Simulation summary

Task: estimate the r2SCAN+rVV10 result for a neutral As atom on N's site in clean GaN(11-20) (1.14 nm² cell) (remark: this method missed its lab check).
Answer: segregation energy from the fifth atomic plane to the topmost plane (negative means favourable) -3.50 eV, segregation energy, atomic layer 5 → atomic layer 2 (negative values favor segregation) -0.60 eV, energy change on moving the solute from the fifth to the third atomic layer (negative if favourable) -0.31 eV and segregation energy from the fifth atomic layer to the fourth atomic layer (negative if favourable) -0.08 eV